DFT results

## Y2Pd4GaSn3 in C222, Cu_Pd defect (site 2 of 3), 1 of 12 replaced
HSE06 results
density of states within about 0.4 eV of the Fermi level: 0.390 states/eV per atom

## Ag9In2Ga in P4/mmm, neutral In interstitial, 24-atom cell
HISS results
remark: doubtful
density of states within about 0.4 eV of the Fermi level: 0.220 states/eV per atom

## MoAl5 in P6322, Pt_Al defect (site 1 of 3), 1 of 30 replaced
LDA results
density of states within about 0.4 eV of the Fermi level: 0.351 states/eV per atom

## La3Ti4O12 in Amm2, neutral V_La defect (site 1 of 3), 38-site supercell
r2SCAN+D3(BJ) results
density of states within about 0.4 eV of the Fermi level: 0.389 states/eV per atom

## LaYSbBi in R3m, Se substituting for Sb, 1 in 7
r2SCAN+SOC results
density of states within about 0.4 eV of the Fermi level: 0.171 states/eV per atom

## Au3Cu2Ge in P4/mmm, Sb_Ge defect, 1 of 4 replaced
r2SCAN-L results
remark: doubtful
density of states within about 0.4 eV of the Fermi level: 0.337 states/eV per atom

## BaRh2In9 in P6/mmm, Cd substituting for In (10-fold site), 1 in 18
r2SCAN+SOC results
density of states within about 0.4 eV of the Fermi level: 0.239 states/eV per atom

## RuRhNiAl3 in P4mm, Cd_Al defect (next to 6 Al, 4 Ni and 4 Ru), 1 of 12 replaced
vdW-DF3-opt2 results
density of states within about 0.4 eV of the Fermi level: 0.360 states/eV per atom

## Ca3Sc2HfAs6 in C2/m, neutral V_As defect (site 2 of 2), 36-site supercell
r2SCAN+rVV10 results
density of states within about 0.4 eV of the Fermi level: 0.285 states/eV per atom

## Ba2Nb5O9 in P4/mmm, Au_Nb defect (5-fold site), 1 of 10 replaced
r²SCAN results
density of states within about 0.4 eV of the Fermi level: 0.122 states/eV per atom

## Mo2AlC in R3m, B_C defect, 25% B doping
HSEsol+SOC results
density of states within about 0.4 eV of the Fermi level: 0.376 states/eV per atom

## TiNbGa6 in P4/mmm, Si_Ga defect (next to 8 Ga and 4 Nb), 1 of 24 replaced
HISS results
density of states within about 0.4 eV of the Fermi level: 0.173 states/eV per atom

## D022 NbAl3 in I4/mmm, Hg substituting for Al (site 2 of 2), 1 in 27
PBEsol results
density of states within about 0.4 eV of the Fermi level: 0.225 states/eV per atom

## TaFeSi in Pnma, Ti_Ta defect, 1 of 8 replaced
HSE06 results
density of states within about 0.4 eV of the Fermi level: 0.381 states/eV per atom

## Pd3In4 in C2/m
OFR2 results
density of states within about 0.4 eV of the Fermi level: 0.407 states/eV per atom

## NiAs-type SnCu, As_Cu defect, 25% As doping
vdW-DF3-opt1 results
density of states within about 0.4 eV of the Fermi level: 0.406 states/eV per atom

## CaAg2Ga2 in I4/mmm, Cd_Ga defect, 1 of 18 replaced
r²SCAN results
density of states within about 0.4 eV of the Fermi level: 0.465 states/eV per atom

## SrLaRu2Si2 in P4mm
PBEsol results
density of states within about 0.4 eV of the Fermi level: 0.634 states/eV per atom

## TaMoN in P4/nmm, As substituting for N, 6.25% As
HSE06 results
density of states within about 0.4 eV of the Fermi level: 0.230 states/eV per atom

## La2Rh2In in P4/mbm, Ce_La defect, 1 of 12 replaced
SOGGA results
density of states within about 0.4 eV of the Fermi level: 0.728 states/eV per atom

## AgCu7 in Cmmm, neutral C_i defect, 32-site supercell
LDA results
density of states within about 0.4 eV of the Fermi level: 0.299 states/eV per atom

## h-TiAl2, Mn_Al defect (site 1 of 3), 1 of 24 replaced
HSE03 results
density of states within about 0.4 eV of the Fermi level: 0.397 states/eV per atom
spin polarisation near the Fermi level: -2.75 %
largest spin moment on one atom: 4.041 μB

## BaIrGa2 in P63/mmc, neutral H_i defect, 32-site supercell
HSE06 results
density of states within about 0.4 eV of the Fermi level: 0.516 states/eV per atom

## Hf3Ru3Ge2Si in P-62m
r²SCAN results
density of states within about 0.4 eV of the Fermi level: 0.400 states/eV per atom